slab of Ge(111) whose top-layer atoms are each capped with one H, etch step (*Ge)SiH2(OH) + HCl(g) → *GeH + SiH2Cl(OH)(g) (HCl breaking the last Si-Ge back bond), supercell cross-section 1.25 nm² by transition-state theory on HSE06-D3(BJ)//r2SCAN+rVV10 with a ωB97M-V cluster correction (remark: r2SCAN+rVV10 missed its lab check on barriers) => log10(r/s⁻¹) for barrier crossing per vacant site from the gas at 1 Torr and 25 °C -18.3, log10(r/s⁻¹) for barrier crossing per vacant site from the gas at 1 Torr and 250 °C -9.5, log10(r/s⁻¹) for barrier crossing per vacant site from the gas at 1 Torr and 600 °C -4.6, decadic logarithm of the barrier-crossing rate constant in s⁻¹ from the adsorbed state at 25 °C -12.8, decadic logarithm of the barrier-crossing rate constant in s⁻¹ from the adsorbed state at 250 °C -2.1, decadic logarithm of the barrier-crossing rate constant in s⁻¹ from the adsorbed state at 600 °C 3.6
hydrogen-passivated Si<sub>0.5</sub>Ge<sub>0.5</sub>(100)-2×1 surface with a single H bonded to every dimer atom, etch step (*GeH)(*Si)2Si(OH) + H2O(g) → (*GeH)(*Si)Si(OH)2 + *SiH (H2O breaking the Si-Si back bond), scission of the 2.36 Å bond at the Si center initially coordinated by one O (1.66 Å), two Si (2.35, 2.36 Å) and one Ge (2.47 Å), 1.22 nm² cell by transition-state theory on r2SCAN+rVV10 (remark: this method missed its lab check on barriers; one random arrangement of the alloy) => log10(r/s⁻¹) for barrier crossing per vacant site from the gas at 1 Torr and 25 °C -15.9, log10(r/s⁻¹) for barrier crossing per vacant site from the gas at 1 Torr and 250 °C -8.3, log10(r/s⁻¹) for barrier crossing per vacant site from the gas at 1 Torr and 600 °C -4.1, decadic logarithm of the barrier-crossing rate constant in s⁻¹ from the adsorbed state at 25 °C -13.9, decadic logarithm of the barrier-crossing rate constant in s⁻¹ from the adsorbed state at 250 °C -3.2, decadic logarithm of the barrier-crossing rate constant in s⁻¹ from the adsorbed state at 600 °C 2.5